Simulation summary

Within r²SCAN+rVV10, the band of the symmetric stretch of H bonded to B and Si (mixed with the antisymmetric stretch of H bonded to B and Si; one mode per cell) at the reacting site after the step B2H6(g) → BH3* + BH3(g) (at the two atoms of one dimer (bare Si and bare Si)) on otherwise H-covered Si(001)-2×1 (2.4 nm² cell) (remark: not checked against measurements; this method's intensities are noisy on Si and Ge, and weak ones by twofold or more; the product may have lower forms) is found to have an IR band intensity per simulation cell (electric field along the surface normal) of 4.3 km/mol.
Within rev-vdW-DF2, the band of the Ru-C stretch of CH bonded to two C and Ru (one mode per cell) at the reacting site after the step O-H* + RuCp2 → O-Ru(C5H5)* + CpH on low-cristobalite SiO2(101) (single-silanol coverage: 4.9 nm⁻²) (1.6 nm² supercell) (remark: not checked against measurements; the product may have lower forms; less sure, as it couples to atoms that were held) is found to have an IR band intensity per simulation cell (electric field along the surface normal) of 0.2 km/mol.